First-principles data

Task: estimate the r2SCAN+rVV10 on rescaled rev-vdW-DF2 geometries result for Cl/Cu(110) (1.8 Cl atoms/nm², most stable site) (remark: the same calculation in rev-vdW-DF2 missed its lab check on pure metals).
Answer: adsorption energy (Cl taken from gaseous HCl minus ½ H2, negative if exothermic) -1.52 eV

Task: estimate the r²SCAN result for an extra Zn atom in amorphous Ta50Si20N30 (relaxed from the largest voids, mean over sites) (remark: this method missed its lab check; a learned potential made the glass; some hops don't start from their lowest state; some hops end in hardly any well; single hops understate the barrier to diffusion).
Answer: lowest single-hop migration barrier 1.14 eV and saddle-point solution energy of the lowest-barrier hop vs. bulk Zn 1.98 eV

Q: What does ωB97M-V//r2SCAN+rVV10 give for the reaction MoOCl4* + H2 → MoHCl4(OH)* on a-Ta2O5 surface (4.7 OH·nm⁻²) in the final state of MoCl5 → MoCl4* + Cl* (whose relaxed geometry includes transfer of one O from the surface to Mo) (1.27 nm² cell) (remark: not checked against measurements; one patch of a glass that a learned potential made; the precursor's own reaction is doubtful; the reference surface relaxed to a lower form; the slab has a lower form)?
A: The reaction energy with the products still adsorbed, referenced to the separated reactants is 0.84 eV.

Task: estimate the r²SCAN result for interstitial H (H_i) diffusion in Ti2N (dititanium nitride) (P42/mnm, #136) (at the highest saddle for diffusion along [001], H next to 6 Ti).
Answer: shortest hydrogen-titanium distance 1.88 Å, distance from H to the nearest ideal Ti lattice site 1.78 Å and H hop length 1.51 Å

Task: estimate the r2SCAN+rVV10 result for a C atom (bonded to 3 H and O; one of 4 alike) of intact adsorbed Sn(OMe)4 on (101) face of alpha-cristobalite SiO2 carrying 4.9 hydroxyls per square nanometre as single silanols (coverage 0.61 per nm²).
Answer: minimum C–H bond length 1.09 Å, longest C–H bond length 1.10 Å, bonded C–O distance 1.43 Å and height above the topmost non-hydrogen atom of the adsorbate-free surface 1.4 Å

Q: What does r²SCAN give for an O atom (bonded to 4 In; 3.28 Å from the defect) at interstitial H (charge -1; as a hydroxyl; nearest metals In at 2.6 Å, In at 2.7 Å, In at 2.7 Å, In at 2.8 Å and In at 2.9 Å) in amorphous In2O3 (remark: not checked against measurements; a learned potential made the glass; it may ionize in a larger cell; metals trap two of the electrons, and in HSE06 such forms are almost never as stable as charge +1; without the cell's charged background, about 0.2 eV higher per unit of positive charge; with the core hole its sign may differ)?
A: The initial-state chemical shift of the O 1s binding energy from its mean in the defect-free film is 0.04 eV and the initial-state O 1s core-level binding energy shift relative to the same atom in the defect-free structure is 0.22 eV.

Q: What does ωB97M-V//ωB97X-D3(BJ) give for gaseous B(OMe)3 (name: trimethoxyborane)?
A: The O(2p) character of the hole left by vertical ionisation is 77 %, the H(1s) character of the hole left by vertical ionisation is 15 %, the C(2p) character of the hole left by vertical ionisation is 7 % and the root-mean-square (RMS) radius of the orbital from which the electron is removed in vertical ionization is 1.8 Å.

Task: estimate the HSE06 on r2SCAN geometries result for a Ga atom (bonded to 4 O at 1.76 to 1.96 Å) in a-Ga-Zn-O (cation ratio Ga:Zn = 1:1) (defect-free, quenched sample 2) (remark: such values missed their lab check; a learned potential made the glass).
Answer: ⁷¹Ga quadrupole coupling C_Q (eQV_zz/h) 28.0 MHz